Simulation summary

(NH4)2Co[B6O7(OH)6]2·4H2O [P-1] was studied in r2SCAN+U+rVV10 shifted to the HSE06 gap, where its static index of refraction (electronic only) equals 1.53, its high-frequency dielectric constant equals 2.35, its refractive index n (λ = 589 nm) equals 1.54, its long-wavelength Δn equals 0.058, its optical birefringence at 589 nm equals 0.059 and its Abbe number equals 86. FeLi3O14P4V [P1, no. 1] was studied in r2SCAN+U shifted to the HSE06 gap, where its static index of refraction (electronic only) equals 1.62, its high-frequency dielectric constant equals 2.63, its refractive index n (λ = 589 nm) equals 1.64, its long-wavelength Δn equals 0.038, its optical birefringence at 589 nm equals 0.044 and its photon energy at which the direct absorption coefficient reaches 1 μm⁻¹ equals 4.25 eV. Within r2SCAN shifted to the HSE06 gap + SOC, BiGa2AlS6 [C2/c] is found to have a static index of refraction (electronic only) of 2.65, a high-frequency dielectric constant of 7.00, a refractive index n (λ = 589 nm) of 3.11, a long-wavelength Δn of 0.237, an optical birefringence at 589 nm of 0.375 and a photon energy at which the direct absorption coefficient reaches 1 μm⁻¹ of 2.08 eV. AgF6IrNa [P-31c, no. 163] was studied in r2SCAN shifted to the HSE06 gap, where its static index of refraction (electronic only) equals 1.78, its high-frequency dielectric constant equals 3.17, its refractive index n (λ = 589 nm) equals 1.89, its long-wavelength Δn equals 0.186, its optical birefringence at 589 nm equals 0.203 and its photon energy at which the direct absorption coefficient reaches 1 μm⁻¹ equals 1.81 eV. Within r2SCAN+rVV10 shifted to the HSE06 gap, Br3Cs2FPd [Amm2, no. 38] is found to have a static index of refraction (electronic only) of 1.78, a high-frequency dielectric constant of 3.16, a refractive index n (λ = 589 nm) of 1.83, a long-wavelength Δn of 0.240, an optical birefringence at 589 nm of 0.296 and an Abbe number of 19. CaFeTi2O6 [P42/nmc] was studied in r2SCAN+U shifted to the HSE06 gap, where its static index of refraction (electronic only) equals 2.37, its high-frequency dielectric constant equals 5.64, its refractive index n (λ = 589 nm) equals 2.57, its long-wavelength Δn equals 0.012, its optical birefringence at 589 nm equals 0.049 and its photon energy at which the direct absorption coefficient reaches 1 μm⁻¹ equals 2.23 eV. Within r2SCAN shifted to the HSE06 gap, cubic MoO6Sr2Zn is found to have a static index of refraction (electronic only) of 2.20, a high-frequency dielectric constant of 4.86, a refractive index n (λ = 589 nm) of 2.30, an Abbe number of 17, a photon energy at which the direct absorption coefficient reaches 1 μm⁻¹ of 3.68 eV and a calculated blueshift of the absorption onset from the bandgap of 0.14 eV. AsBiSr2Zn [P2_1/m, no. 11] was studied in r2SCAN shifted to the HSE06 gap + SOC, where its static index of refraction (electronic only) equals 3.40, its high-frequency dielectric constant equals 11.6, its refractive index n (λ = 589 nm) equals 3.56, its long-wavelength Δn equals 0.948, its optical birefringence at 589 nm equals 0.785 and its photon energy at which the direct absorption coefficient reaches 1 μm⁻¹ equals 0.53 eV. Within r2SCAN+U shifted to the HSE06 gap, Fe7O18Ti5 [P1, no. 1] is found to have a static index of refraction (electronic only) of 2.38, a high-frequency dielectric constant of 5.66, a refractive index n (λ = 589 nm) of 2.47, a long-wavelength Δn of 0.174, an optical birefringence at 589 nm of 0.210 and a photon energy at which the direct absorption coefficient reaches 1 μm⁻¹ of 1.53 eV. Within r2SCAN shifted to the HSE06 gap + SOC, Cl8Pa2Te [C2/m, no. 12] is found to have a static index of refraction (electronic only) of 2.07, a high-frequency dielectric constant of 4.29, a refractive index n (λ = 589 nm) of 2.35, a long-wavelength Δn of 0.487, an optical birefringence at 589 nm of 0.834 and a photon energy at which the direct absorption coefficient reaches 1 μm⁻¹ of 1.69 eV. CuMg31O32 [Pm-3m, no. 221] was studied in r2SCAN shifted to the HSE06 gap, where its static index of refraction (electronic only) equals 1.65, its high-frequency dielectric constant equals 2.71, its refractive index n (λ = 589 nm) equals 1.66, its Abbe number equals 75, its photon energy at which the direct absorption coefficient reaches 1 μm⁻¹ equals 4.95 eV and its calculated blueshift of the absorption onset from the bandgap equals 1.60 eV. C7H3BrFNO3 [P2_1, no. 4] was studied in r2SCAN+rVV10 shifted to the HSE06 gap, where its static index of refraction (electronic only) equals 1.84, its high-frequency dielectric constant equals 3.39, its refractive index n (λ = 589 nm) equals 1.92, its long-wavelength Δn equals 0.374, its optical birefringence at 589 nm equals 0.440 and its Abbe number equals 14.